Simulation summary

Formula & Space group & System & Theory & Remark & Result & measured \\
\hline
IrFe6Ru2 & Immm & - & DFT-HSE06 & - & mean density of states in a window of roughly ±0.4 eV centred on E$_{F}$ 0.537 states/eV per atom; DOS spin polarization near E$_{F}$ -18.36 %; largest local magnetic moment (spin contribution) 3.171 μ_B & - \\
TaCo$_{6}$Al & No. 123 & - & DFT-PBEsol & - & volume 11.3 Å³/atom & - \\
W$_{8}$Ru & No. 139 & (110) facet, 13.3 Å slab & DFT-PBEsol & - & surface energy σ 3.57 J/m^2 & - \\
YNiIn$_{2}$ & No. 63 & - & DFT-HSE06 & doubtful: it includes the strain energy of another functional's geometry & enthalpy of formation -0.56 eV/atom & - \\
AgH$_{3}$NBr & No. 11 & (010) facet, 5.9 Å slab & r²SCAN+D3(BJ)-ATM & - & EA 2.35 eV & - \\
Sr$_{3}$Sn$_{2}$O$_{7}$ & No. 63 & As$_{O}$ center (site 1 of 4), site fraction 1/28 & AM05 & - & calculated HOMO-LUMO energy gap ΔE$_{HL}$ 0.512 eV & - \\
GeSb$_{2}$Te$_{4}$ & No. 160 & Zn$_{Sb}$ center (site 1 of 2), site fraction 1/8 & SevenNet-0 (machine-learned potential) & doubtful: it includes the strain energy of another functional's geometry & ΔE$_{sub}$ -0.13 eV & - \\
B-Ta$_{2}$O$_{5}$ & No. 15 & - & HSEsol & - & calculated bandgap 4.56 eV & Ta2O5 (phase not stated): band gap = 4.0 eV \\
HfZrSeTe$_{3}$ & No. 8 & isolated sheet, 2-layer stack & DFT-r2SCAN & - & mean density of states in a window of roughly ±0.2 eV centred on E$_{F}$ 0.127 states/eV per atom & - \\
Mo5Se8Te2 & Cm & sheet, 2 layers & DFT (LDA) & - & calculated bandgap 1.14 eV & - \\
Zr2ZnN & P63/mmc & - & rev-vdW-DF2 & - & mean density of states in a window of roughly ±0.4 eV centred on E$_{F}$ 0.545 states/eV per atom & - \\
BaHf$_{4}$S$_{8}$ & No. 166 & Cl$_{S}$ center (site 2 of 2), site fraction 1/16 & optPBE-vdW & - & mean density of states in a window of roughly ±0.4 eV centred on E$_{F}$ 0.376 states/eV per atom & - \\
Ta2Co3Sn & - & (10-10) film, about 13 Å thick (on the ordered crystal's own axes) & DFT-PBEsol & - & a-axis length 4.967 Å; unit-cell parameter b 7.760 Å; mean nearest-neighbour (NN) spacing 2.438 Å; separation of the outermost nuclei along the surface normal 11.67 Å & - \\
BiSb$_{3}$Se$_{4}$Te$_{2}$ & No. 8 & isolated sheet, 3-layer stack & HSE06@PBE & doubtful & EA 4.60 eV & - \\
Y8SiSe3S4 & R-3m & I substituting for Se, 1 in 6 & r²SCAN+SOC & - & mean density of states in a window of roughly ±0.4 eV centred on E$_{F}$ 0.360 states/eV per atom & - \\
Rb$_{5}$ClI$_{4}$ & No. 71 & (010) facet, 10.8 Å slab & DFT-PBEsol & - & surface energy σ 0.08 J/m^2 & - \\
Ni$_{2}$Cu & No. 141 & (101) facet, 10.3 Å slab & DFT-r2SCAN & - & mean density of states in a window of roughly ±0.2 eV centred on E$_{F}$ 0.858 states/eV per atom; DOS spin polarization near E$_{F}$ -70.59 %; largest local magnetic moment (spin contribution) 0.874 μ_B & - \\
MgAg$_{2}$I$_{4}$ & No. 121 & - & GFN1-xTB (tight binding) & - & volume 36.8 Å³/atom & - \\
CsRb2IrO4 & I-4m2 & neutral O interstitial, 32-atom cell, from the pure elements & DFT-r2SCAN & - & E$_{f}$ -0.50 eV & - \\
CaAu$_{2}$Al & No. 194 & - & r²SCAN+rVV10 & doubtful: it includes the strain energy of another functional's geometry & enthalpy of formation -0.69 eV/atom & - \\
Mg$_{3}$Zr & No. 194 & - & DFT-HSE06 & - & mean density of states in a window of roughly ±0.4 eV centred on E$_{F}$ 0.465 states/eV per atom & - \\
BaSbAsO$_{6}$ & No. 149 & - & DFT (LDA) & doubtful & hole effective mass m$_{h}$* harmonically averaged over directions 3.734 mₑ & - \\
SnGe3 & I-42d & Sb substituting for Sn, 1 in 8 & DFT-r2SCAN & - & a-axis length 5.939 Å; c lattice constant 11.76 Å; average bond length at the dopant site (4 nearest neighbors) 2.695 Å; ΔV/V (per-atom volumes) 0.989 % & - \\
AuSn$_{2}$Bi & No. 166 & (11-20) facet, 6.4 Å slab & DFT-r2SCAN & - & mean nearest-neighbour (NN) spacing 2.829 Å; height difference between the highest and lowest nuclei in the film 4.603 Å; minimum atomic pair distance r$_{min}$ 2.721 Å & - \\
Pb2CdSeTe2 & P3m1 & S substituting for Te (next to 6 Pb), 1 in 8 & DFT-r2SCAN & - & a-axis length 4.383 Å; c lattice constant 10.90 Å; average bond length at the dopant site (6 nearest neighbors) 3.094 Å; ΔV/V (per-atom volumes) -1.356 % & - \\
TiSiO$_{4}$ & No. 216 & - & PBE0 & - & calculated widest band gap in the vicinity of the Fermi level 6.660 eV; calculated HOMO-LUMO energy gap ΔE$_{HL}$ 6.660 eV & - \\
HfTaN$_{2}$ & No. 164 & (10-10) facet, 10.3 Å slab & r²SCAN+SOC & - & WF 2.87 eV & - \\
Ca$_{3}$LaInSnGe$_{4}$ & No. 6 & - & DFT-PBEsol & - & volume 24.1 Å³/atom & - \\
Ta3V2C5 & - & (100) film, about 9 Å thick ({211} on the underlying cubic axes) & DFT-PBEsol & - & mean density of states in a window of roughly ±0.2 eV centred on E$_{F}$ 0.382 states/eV per atom & - \\
Cu$_{7}$Ge & No. 225 & Bi$_{Ge}$ center, site fraction 1/4 & r²SCAN+SOC & doubtful & mean density of states in a window of roughly ±0.4 eV centred on E$_{F}$ 0.305 states/eV per atom & - \\
YZn$_{2}$Ga$_{2}$ & No. 139 & (100) facet, 12.1 Å slab & DFT (LDA) & - & mean density of states in a window of roughly ±0.2 eV centred on E$_{F}$ 0.383 states/eV per atom & - \\
SrCo$_{2}$Al$_{9}$ & No. 191 & Ni$_{Co}$ center, site fraction 1/4 & BEEF-vdW & - & ΔE$_{sub}$ 0.19 eV & - \\